BiSb (Pm-3m) by r2SCAN (remark: doubtful) → density of states within about 0.2 eV of the Fermi energy 0.593 states/eV per atom
AuBiSe2 (P3m1), at 8 GPa by PBE → density of states within about 0.2 eV of the Fermi energy 0.704 states/eV per atom
Au$_2$CuInSn$_4$ (P2/m), under uniaxial strain of +2.25% in the [100] direction, other dimensions fixed by optB86b-vdW → density of states within about 0.2 eV of the Fermi energy 0.440 states/eV per atom
FeMn$_3$PtNi$_3$ (P-4m2) by r2SCAN → density of states within about 0.2 eV of the Fermi energy 0.542 states/eV per atom, spin polarization around the Fermi energy -38.15 %, maximum site-projected spin moment 3.570 μ_B
cubic NbC, fixed NbN cell by LDA → density of states within about 0.2 eV of the Fermi energy 0.338 states/eV per atom, average Fermi velocity 8.571 10⁵ m/s
Ta$_3$Hg (Pm-3m) by PBEsol → density of states within about 0.2 eV of the Fermi energy 1.175 states/eV per atom, average Fermi velocity 3.931 10⁵ m/s
Sn3C2Ge (I-4m2) by r2SCAN (remark: doubtful) → density of states within about 0.2 eV of the Fermi energy 0.071 states/eV per atom
Ru, -1% isotropic strain within the (0001) plane by PBEsol → density of states within about 0.2 eV of the Fermi energy 0.758 states/eV per atom, average Fermi velocity 7.111 10⁵ m/s, avg. in-plane stress (+ = tension) -7.688 GPa
ZnTiIr$_2$ (Fm-3m) by PBE (remark: doubtful) → density of states within about 0.2 eV of the Fermi energy 0.106 states/eV per atom
FeNiB (Ima2), +3.6% isotropic strain within the (001) plane by TPSS → density of states within about 0.2 eV of the Fermi energy 0.569 states/eV per atom, spin polarization around the Fermi energy -37.70 %, maximum site-projected spin moment 2.209 μ_B
cubic Laves phase YAl$_2$, fixed CaAl$_2$ cell by AM05 → density of states within about 0.2 eV of the Fermi energy 0.597 states/eV per atom
Hf₄SSeTe₆, 2D sheet by PBE → density of states within about 0.2 eV of the Fermi energy 0.162 states/eV per atom
PdReS4 (P2/m) by rev-vdW-DF2 → density of states within about 0.2 eV of the Fermi energy 0.592 states/eV per atom
Pb2GeSi5 (Cm), -3% uniaxial strain along [010], other dimensions held by r2SCAN → density of states within about 0.2 eV of the Fermi energy 0.069 states/eV per atom, E(ε) − E(0) 9.717 meV atom⁻¹, axial stress under uniaxial loading (tensile positive) -4.186 GPa
NaFeAs (P4/nmm), (001)-plane biaxial strain: +2.4%, cell clamped out of plane by PBEsol → density of states within about 0.2 eV of the Fermi energy 0.477 states/eV per atom, E(ε) − E(0) 8.828 meV atom⁻¹, avg. in-plane stress (+ = tension) 3.569 GPa
Mg$_3$Cd$_5$ (P3m1), uniaxial strain ∥ [1-100]: -3% by PBE (remark: doubtful: the k-mesh, or the interpolation on it, may be too coarse) → density of states within about 0.2 eV of the Fermi energy 0.318 states/eV per atom